Calculated properties

formula	symmetry	measured	theory	G [GPa]	modulus of elasticity in tension [GPa]
hexagonal TiS	P-6m2	-	PBE	100	243
trigonal NaLi2Sc3F12	P3	-	r²SCAN	47	122
orthorhombic EuYAl2O6	Pmc2_1	-	PBE	108.8	273
rhombohedral TiV4Al2C3	R-3m	-	r²SCAN	146	349
rhombohedral MgBe4CN2	R-3m	-	PBE	180	409
monoclinic Eu2ScTaN4	P2/m	-	r²SCAN	130	314
hexagonal Zr2AgB2	P6_3/mmc	-	r²SCAN	63	164
α-LiAlO2	R-3m	-	r²SCAN	115.4	278
monoclinic FeAl(PO4)2	C2	-	r²SCAN	21.2	38
hexagonal V5Si3O	P6_3/mcm	-	PBE	116	291
inverse Heusler Mn2CoSb	-	-	r²SCAN	27	73
BaB2O4	R-3c	BaB2O4 (β, R3): shear modulus 11 GPa; BaB2O4 (phase not stated): Young's modulus 30 GPa	r²SCAN+rVV10	15	40
KTlO2	R-3m	-	r²SCAN+rVV10	36	95
orthorhombic TlNO3	Pnma	-	r²SCAN+rVV10	7	18
Mg4MoO3N2	P63/mmc	-	r²SCAN	162	385
Ba5(O2)4(OH)2	C2	-	r²SCAN	27	70